Computed values

1. TaC (Fm-3m), Cl trapped at a vacancy of C, Cl next to 6 Ta and 12 C, including the vacancy's formation, Cl taken from HCl with release of H2, removed C referred to the pure element: RPBE on rescaled r2SCAN geometries (remark: not checked against measurements) heat of solution without zero-point correction 4.56 eV, ΔE_sol (with r2SCAN ZPE correction) 4.57 eV
2. Co (cobalt) (P6₃/mmc), O–vacancy complex, FM state, O 5-fold coordinated to Co: RPBE (remark: not checked against measurements) vacancy trapping energy of interstitial oxygen neglecting zero-point energy (positive when trapping is favorable) 1.07 eV, interstitial O–vacancy binding energy including zero-point energy (positive = attractive) 1.08 eV
3. ordered Hf₀.₅Zr₀.₅O₂ (P2₁), silicon interstitial defect (Siᵢ), alloy with ordered site occupancies: G0W0 from r2SCAN + r2SCAN relaxation energies (remark: a lower state may be missing; the host's gap may be too narrow; the guest may have taken a host atom's site; not converged with the cell's size; not checked against measurements) (-4/-2) level relative to the valence band maximum 5.17 eV
4. gaseous PMe2(SMe), name: (methanethiolato)dimethylphosphine: ωB97M-V without VV10//ωB97X-D3(BJ) (remark: not checked against measurements) mean electronic polarisability at zero frequency 13.4 Å³
5. hydroxylated wurtzite ZnO(0001) (5.6 bridging OH per nm²) with adsorbed HF, coverage 0.92 per nm², reacted: split into F (on Zn) and H (on O), 1 F-H bond opened: RPBE-D3//r2SCAN+rVV10 (remark: not checked against measurements; the slab has an unscreened polarization field; other products may be lower) reactive adsorption energy relative to the gas-phase molecule (negative = exothermic) -1.67 eV
6. Si at the Σ13 (510)[001] symmetric tilt grain boundary in bcc Mo, 1.32 solute atoms per nm²: RPBE (remark: the same calculation in r2SCAN missed its lab check) most negative segregation energy among the sites, from the most stable site in bulk Mo (negative = attractive) -0.98 eV
7. gaseous Mo(tBu)F5, name: (tert-butyl)pentafluoromolybdenum: B2GP-PLYP-D3(BJ)//ωB97X-D3(BJ) (remark: not checked against measurements) vertical ionisation energy (VIE) 10.24 eV, IE_ad (cation made up of loosely associated fragments) 7.41 eV, vertical electron affinity (VEA) 2.76 eV, adiabatic electron affinity 3.34 eV, anion VDE 3.69 eV
8. LaNi2Al3 (Cmcm), r2SCAN structure, axes c < b < a: LAK + Boltzmann transport with a constant mean free path (remark: not checked against measurements) transverse ordinary magnetoresistance Δρ/ρ_0 (three-axis mean, B × mean free path = 100 T·nm) 1.9 %, transverse ordinary magnetoresistance Δρ/ρ_0 (three-axis mean, B × mean free path = 1000 T·nm) 52 %, three-axis-averaged longitudinal orbital magnetoresistance at Bλ = 100 T·nm 1.1 %, three-axis-averaged longitudinal orbital magnetoresistance at Bλ = 1000 T·nm 17 %
9. Na_Pb at the 90° head-to-tail (101) DW in tetragonal PbTiO₃, charge: -1, defect position (nonpolar parent cell): (0, 0, 0), domain-wall area per defect: 89 Å²: r2SCAN+rVV10 shortest bond length of Na at its most favourable position at the domain wall 2.48 Å, Na Bader charge at the energetically favored wall site 0.90 e, shortest bond length of Na in the energetically favored domain 2.48 Å, net atomic charge of Na from Bader analysis, preferred domain 0.90 e
10. gas-phase dissociative ionization e⁻ + AuMe3(PMe3) → AuMe2(PMe3)⁺ + CH3 + 2 e⁻: B2GP-PLYP-D3(BJ)//ωB97X-D3(BJ) (remark: not checked against measurements) 0 K thermochemical threshold energy 8.18 eV
11. RuAl (ruthenium aluminide) (Pm3̄m), slip by 1/2[111̄] on the (112) plane: r2SCAN meta-GGA magnitude of the slip vector 2.584 Å
12. elementary step Si₂H₆_ad → 2 SiH₃_ad on Rh(111) with a Cl precoverage of 4.0 × 10¹⁴ atoms/cm², 1.01 nm² surface supercell: harmonic transition-state theory on r2SCAN+rVV10//rev-vdW-DF2 (remark: the same calculation in rev-vdW-DF2 missed its lab check on clean surfaces' barriers; the path may rise further; any barrier to entering the layer is left out; only an estimate, as no saddle converged; the slab's lower magnetic state isn't used; further bonds break past the saddle) common logarithm of the reaction probability per surface collision from the gas phase at 300 °C, layer blocking not included 0.0
13. the reaction CH3CH2CH3* → CH3CH2CH2* + H* on Si-terminated HfSi(210) (axes b < c < a): harmonic transition-state theory on RPBE//rev-vdW-DF2 log10 of the reverse rate constant in s⁻¹ at 300 °C, per site at unit coverages 9.5, log10 of the probability of reaction per surface impingement from the gas at 300 °C -15.1
14. aqueous oxidation of the Si-Si bond of Si(OH)3-SiH2BH3⁻ (a cluster model of boron-doped silicon) by H2O2, 3 extra explicit H2O, [etchant] = 1 M, one-step oxidation, not the lowest path found: PBE0-D3(BJ)/SMD//B3LYP-D4 (remark: this method missed its lab check) free energy of activation ΔG_act (25 °C, max. rise from reactants or any prior minimum) 109.1 kJ/mol
15. hydroxylated m-ZrO₂(1̄11) at a bridging OH coverage of 4.5 nm⁻², C atom (in C9H17N2O3Zr; bonded to 3 H and N; one of 4 alike) of the adsorbed product of the step O-Zr(C5H5)(NMe2)2* + O3 → O-Zr(NMe2)2(C5H5O3)* (earlier: ZrCp(NMe2)3 binds at O-H and loses NMe2 as HNMe2), coverage 0.75 × 10¹⁴ cm⁻²: PBEsol ΔSCF on r2SCAN+rVV10 geometries (remark: its lab check passed, but had no case like this; the product may have lower forms) C 1s core-level binding energy (CLBE, from the surface's pre-adsorption vacuum level, aligned to one measured peak) 289.91 eV
16. the reactant complex of the gas-phase ligand exchange TaF5 + Al(CH3)2Cl → TaClF4 + Al(CH3)2F, singlet: PBE0-D3(BJ)//ωB97X-D3(BJ) (remark: not checked against measurements) ΔH_298 with respect to the isolated reactants -92.0 kJ/mol
17. Ru (0001), bare, reaction HfCp(OMe)3 → C8H13HfO3* + H* (by C-H scission; HfCp(OMe)3 = (cyclopentadienyl)trimethoxohafnium) at a full inhibitor layer of bis(dimethylamino)dimethylsilane (bound by SiMe2(NMe2)2 → SiC6H17N2* + ½ H2; 1.9 per nm²), 1.57 nm² surface unit cell: optB88-vdW//r2SCAN+rVV10 (remark: not checked against measurements) adsorbed-product state energy with respect to the isolated reactants -0.25 eV
18. pseudomorphic Ru/Ti(0001), overlayer coverage Θ = 1 monolayer: r2SCAN+rVV10 (remark: the slab's magnetism may be an artefact; includes a change of the substrate itself) work function 4.48 eV, minimum first-layer–substrate Ti distance 2.30 Å, size of the outermost atomic layer's Hirshfeld spin moment, per atom 0.00 μB, top-layer d-band center, ε_d − E_F -1.25 eV
19. third transition state in the aqueous cleavage of the Si-O bond of Si(OSiH3)F2-OSiH3 (a cluster model of SiO2) by water (helped by F⁻), 3 further explicit waters, etchant at 1 mol/L, associative path; at this point: Si-O breaks and H transfer: ωB97M-V/SMD//B3LYP-D4 Si-O Wiberg bond order (bond to the leaving group) 0.20, q_IAO(central Si) 2.00 e, leaving O atom charge (IAO) -0.89 e
20. Ge(111), with one H on each top Ge atom, reaction Ge-H* + SiMe3(NMe2) → Ge-SiMe3* + HNMe2 (ligand exchange on a hydrogen-ended surface), 1.25 nm² cell: HSE06-D3(BJ)//r2SCAN+rVV10 (remark: not checked against measurements) activation barrier relative to the adsorbed state 1.02 eV, transition-state energy relative to the separated reactants 0.48 eV, reverse barrier from the adsorbed products 1.15 eV, overall energy barrier including desorption (largest rise from any state to a later one) 1.02 eV
21. the reaction Mo(CO)5* → Mo(CO)4* + CO* on Si-terminated Mo3Si(110): optB88-vdW//rev-vdW-DF2 (remark: the same calculation in rev-vdW-DF2 missed its lab check; a bond is so stretched that an adsorbate may be little more than its pieces; the saddle is mainly another motion than the bond's breaking) transition-state energy relative to the adsorbed reactant 0.21 eV
22. Rh(C₂H₅)Cl₂* → Rh(C₂H₄)Cl₂* + H* on Al/Rh-terminated RhAl(110): optB88-vdW//rev-vdW-DF2 (remark: the same calculation in rev-vdW-DF2 missed its lab check) transition-state energy relative to the adsorbed reactant 0.95 eV
23. α-gallium(III) nitride, hafnium at the gallium position (HfGa): r2SCAN meta-GGA nearest-neighbor Hf-N distance (charge state +1) 2.03 Å, Hf off-site displacement, q = +1 0.04 Å
24. a-In–Ga–Zn–O with cation ratio In:Ga:Zn = 4:2:3, O atom (bonded to 2 Ga and 1 Zn; to 2 Ga and 2 Zn without the defect; 1.96 Å from the defect) at interstitial H (charge +1; as a hydroxyl; nearest metals Ga at 2.4 Å, Zn at 2.5 Å, In at 2.5 Å, Zn at 2.7 Å and In at 2.7 Å): r2SCAN meta-GGA (remark: such values missed their lab check; a learned potential made the glass) ¹⁷O NMR quadrupolar coupling parameter C_Q 3.76 MHz, asymmetry parameter of the nuclear quadrupole interaction 0.79